Computed values

## free-standing (010) slab of polar orthorhombic (Pca21) HfO₂ with 6 cation layers, [001] polar axis, nitrogen replacing surface oxygen, 1 × (2 N for 3 O) per face per 26 Å²
r2SCAN+rVV10 results
remark: not checked against measurements
cation layer 1–2 spacing change vs. bulk (layer 1 at surface, avg. of both sides): -1.7 %
cation layer 2–3 spacing change vs. bulk (layer 1 at surface, avg. of both sides): -0.6 %
cation layer 3–4 spacing change vs. bulk (layer 1 at surface, avg. of both sides): 0.1 %

## a free-standing (100) film of 6 cation layers cut from antipolar orthorhombic (Pbca) ZrO2, indexed on a 10.1 × 5.3 × 5.1 Å cell, with 2 × (O replaced by 2 F) on each face per 27 Å² cell
r2SCAN+rVV10 results
remark: not checked against measurements
cation layer 1–2 spacing change vs. bulk (layer 1 at surface, avg. of both sides): 10.0 %
cation layer 2–3 spacing change vs. bulk (layer 1 at surface, avg. of both sides): -1.0 %
cation layer 3–4 spacing change vs. bulk (layer 1 at surface, avg. of both sides): 1.7 %

## free-standing (011) slab of polar orthorhombic (Pca21) Hf₀.₅Zr₀.₅O₂ with 5 cation layers, [001] polar axis, Hf and Zr on alternating atomic planes, pristine surfaces
r2SCAN+rVV10 results
remark: this method missed its lab check; it may have no barrier to the lower form; only metastable
bulk-referenced out-of-plane strain between cation planes 1 and 2 (labeled from the face with positive bound polarization charge): -22.2 %
bulk-referenced out-of-plane strain between cation planes 2 and 3 (labeled from the face with positive bound polarization charge): 10.0 %
bulk-referenced out-of-plane strain between cation planes 3 and 4 (labeled from the face with positive bound polarization charge): 4.7 %
bulk-referenced out-of-plane strain between cation planes 4 and 5 (labeled from the face with positive bound polarization charge): -13.0 %